Simulation summary

At the r²SCAN+rVV10 level, a shorted capacitor of polar (Pca21) HfO2 (111) between Ru(0001) electrodes (6 cation planes thick, hcp Ru strained to fit the film, abrupt single-domain model, polarization counted from cubic fluorite, with 1/2 N added for each outermost cation at its top interface, polarized away from the top interface) (remark: not checked against measurements; includes any change in the interface's reconstruction) shows an energy change from the stoichiometric interface (relative to N2 at 0 K, uncorrected) of -0.57 eV per N added.